Simulation summary

Compound  Space group  Theory  Result  experiment
tetragonal Pt₂Si  -  r²SCAN+rVV10  density 15.13 g/cm³; energy above competing phases -74 meV/atom; cohesive energy 6.44 eV/atom; states at Fermi level 0.23 per eV per atom  density = 15.196 g/cm³ (α, ZrH2 type, at 34 at.% Si, X-ray density)
tetragonal Pt₅PbSi  P4/mmm  DFT-r2SCAN  density 17.46 g/cm³; energy above competing phases 16 meV/atom; cohesive energy 5.54 eV/atom; states at Fermi level 0.16 per eV per atom  -
triclinic Cs₈Cu₁₆PtV₇Se₃₂  P1  r²SCAN+rVV10  density 5.18 g/cm³; energy above competing phases 35 meV/atom; cohesive energy 3.90 eV/atom  -
Zn24TaV15O64  Cm  DFT-r2SCAN  density 5.07 g/cm³; energy above competing phases 7 meV/atom; cohesive energy 5.00 eV/atom  -